First-principles data

Compound  Space group  Method  Phonon contribution to the Helmholtz free energy (T = 50 K) [meV per atom]  Phonon contribution to the Helmholtz free energy (T = 100 K) [meV per atom]  Phonon contribution to the Helmholtz free energy (T = 200 K) [meV per atom]  Phonon contribution to the Helmholtz free energy (T = 298 K) [meV per atom]  Phonon contribution to the Helmholtz free energy (T = 600 K) [meV per atom]  Phonon contribution to the Helmholtz free energy (T = 1000 K) [meV per atom]
tetragonal CsOsF8  P4/nmm  r²SCAN  56  51  33  7  -109  -319
tetragonal Zn3MnSe4  I-42m  r²SCAN  28  23  1  -31  -175  -425
tetragonal Nb2Co2AlBi  I-42d  r²SCAN  39  36  22  -2  -118  -331
langasite-type Ca3Al3NbSi2O14  -  r²SCAN  82  81  74  60  -16  -168
rankinite (Ca3Si2O7)  -  r²SCAN  80  78  71  56  -23  -180
orthorhombic CaVO3  Pnma  r²SCAN+U  65  64  56  41  -43  -209
tetragonal CeFe2Si2  I4/mmm  r²SCAN  41  38  24  1  -114  -324
orthorhombic Ag2S  Cmcm  r²SCAN  20  10  -23  -68  -247  -546
orthorhombic Na2Mg2FeH8  Pbam  r²SCAN  136  135  129  119  61  -61
AgGa5Se4S4  P-42m  r²SCAN  34  30  10  -19  -152  -388
rhombohedral CaBiO3  R3  r²SCAN  54  52  40  20  -80  -270
rhombohedral Ge2TeSe  R3m  r²SCAN+rVV10  21  14  -13  -51  -213  -488
monoclinic ZnH2Se2O8  P21/c  r²SCAN  108  106  97  80  0.0  -157
triclinic ZnIn2Se3S  P1  r²SCAN+rVV10  28  23  0.0  -33  -179  -432
Ca2HfVO6  P21/c  r²SCAN+U  62  61  52  36  -52  -225
triclinic CoRhF6  P-1  r²SCAN+U  56  55  44  25  -71  -256
PrBS3  Pna21  r²SCAN  55  52  37  14  -95  -296
tetragonal EuZnAsF  P4/nmm  r²SCAN  28  24  2  -30  -172  -420
cubic BaSrCaSeO6  F-43m  r²SCAN  61  59  47  28  -68  -252
monoclinic Ag3F8  P21/c  r²SCAN  47  44  29  4  -110  -319
monoclinic Y2WO6  -  r²SCAN  68  67  58  42  -42  -208
hexagonal ZrSe2  P63mc  r²SCAN+rVV10  27  22  1  -31  -174  -423
cubic Cr4GeTe8  F-43m  r²SCAN+rVV10  25  19  -5  -41  -193  -455
tetragonal AgCrTeF2  P4/mmm  r²SCAN  35  30  10  -21  -157  -395
PbUO4  Pbcm  r²SCAN  49  45  28  3  -114  -326
rhombohedral AgBiP2Se6  R-3  r²SCAN+rVV10  29  22  -4  -41  -195  -459
KH2C10O8S4  P-1  r²SCAN  123  121  111  96  24  -118
tetragonal FeOF  P42/m  r²SCAN+U  62  61  53  37  -49  -219
monoclinic SiO2  Cc  r²SCAN  105  103  96  84  17  -121
rhombohedral BaNi3V2O8(OH)2  R-3m  r²SCAN+U  96  94  84  68  -15  -177
Ca3MgSn2  Ibam  r²SCAN  24  19  -4  -39  -189  -447
hexagonal YAuIn  P-62m  r²SCAN  19  12  -15  -55  -220  -499